When Nb₂Mn (space group P3̄m1) is calculated with GGA-PBE (remark: without LO-TO splitting), the maximum zone-center phonon frequency (no LO-TO splitting) is 230 cm^-1.
We ran PET-OMat-S+D3(BJ) (machine-learned potential) on a sheet of Sn2S3Se (space group Pm) (3 layers) and found that its cleavage energy is 0.34 J m⁻².
When a (110) film of CoCuAl₂ (about 10 Å thick, with tin in place of the outermost aluminum) is calculated with r²SCAN, the density of states within about 0.2 eV of the Fermi energy is 0.525 states/eV per atom.
We ran r²SCAN on a neutral phosphorus vacancy (VP) in AlInGaPSb₂ (space group P2₁) (supercell size: 24 atoms) and found that its mean outward NN displacement Δr around the defect is -0.089 Å and its maximum host-atom displacement Δr_max is 0.899 Å.